* SrAl2O4 in P2_1/m: DFT-HSE06 average Sr-site bond length (7 nearest neighbors) 2.538 Å